Calculated properties

Within HSE06 hybrid DFT, Pd on the Zn site in ZnO (charge 0, spin 1, about Cs symmetry, nucleus: Zn with 4 O at 1.96 to 1.99 Å, 3.12 Å from the atom with the most spin, mean of 2 alike) (remark: the isotropic part lacks core polarization) is found to have a ⁶⁷Zn isotropic hyperfine interaction A<sub>iso</sub> of -1.87 MHz and a ⁶⁷Zn anisotropic hyperfine constant b (A∥ = a + 2b) of -0.19 MHz.